{"formula": "GeSi3O8", "sg": "Immm", "xc": "GGA-PBE", "volume [Å³/atom]": 8}